First-principles data

Sn substituting for Ir at the Σ5 (310)[001] symmetric tilt grain boundary in IrAl with the CsCl structure, solute swapped for an Ir atom 1.3 Å from the plane of the boundary, one per 0.85 nm² of boundary area; r2SCAN (remark: not checked against measurements); segregation energy from a substitutional site in bulk IrAl (negative if bound): -2.91 eV